First-principles data

layered hexagonal (held flat) Al0.67Sc0.33N with compensating vacancies on 4.17% of the cation sites and compensating vacancies on 4.17% of the N sites, stress-free, Al30Sc16N46 SQS supercell, one configuration / r2SCAN / unit-cell parameter a 3.445 Å / c-axis length 4.282 Å
amorphous phase of InGaZnO4 (3 K/ps quench), In atom (bonded to 6 O; 3.85 Å from the defect) at an O vacancy holding one H (charge -1; as H on metal; the missing O was bonded to 2 In and 1 Ga; nearest metals Ga at 1.5 Å, In at 1.8 Å, In at 2.3 Å, Zn at 3.1 Å and Zn at 3.2 Å) / HSE06 on r2SCAN geometries (remark: such values missed their lab check, which had only other elements; a learned potential made the glass; it may ionize in a larger cell; metals trap two of the electrons, and in HSE06 such forms are almost never as stable as charge +1) / ¹¹⁵In C_Q -208 MHz
amorphous Ga2O3, O atom (bonded to 3 Ga; 3.63 Å from the defect) at an O vacancy (charge 0; the missing O was bonded to 3 Ga; nearest metals Ga at 1.7 Å, Ga at 1.9 Å, Ga at 3.1 Å, Ga at 3.2 Å and Ga at 3.7 Å) / r2SCAN (remark: not checked against measurements; a learned potential made the glass; includes a lasting rearrangement of the glass; with the core hole its sign may differ) / initial-state oxygen 1s core-electron binding energy minus its mean value in the film without defects 0.52 eV / initial-state O 1s core-level shift (CLS) from the same atom's binding energy in the pristine structure -0.09 eV
gas-phase dissociative ionization e⁻ + Zn(CH2tBu)Cl → ZnCl⁺ + CH2tBu + 2 e⁻ / r2SCAN-D4//ωB97X-D3(BJ) (remark: not checked against measurements) / reaction threshold energy from thermochemistry at 0 K 12.04 eV